DFT results

Crystal & System & Method & Remark & Result \\
\hline
In-Zn-O in the amorphous phase (In:Zn at. ratio 1:3) & O atom (bonded to 2 In and 2 Zn; 3.96 Å from the defect) at an O vacancy (charge 0; the missing O was bonded to 2 In and 2 Zn; nearest metals In at 1.7 Å, Zn at 2.3 Å, In at 2.5 Å, Zn at 2.6 Å and Zn at 3.1 Å) & r²SCAN & not checked against measurements; a learned potential made the glass; it may ionize in a larger cell; includes a lasting rearrangement of the glass; with the core hole its sign may differ & initial-state O 1s binding energy relative to the average for oxygen in the defect-free film -0.09 eV; initial-state ΔBE(O 1s) vs. the same atom without the defect -0.17 eV \\
HfF$_{4}$(100) surface & reaction Hf(acac)3* + F* + Sn(acac)2(g) → Hf(acac)4* + SnF(acac)(g) at a top Hf atom (originally bonded to 6 F), cell area 1.52 nm² & r2SCAN+rVV10 & not checked against measurements; a state may be metastable; crowded by its periodic images & ΔE of ligand uptake 0.53 eV \\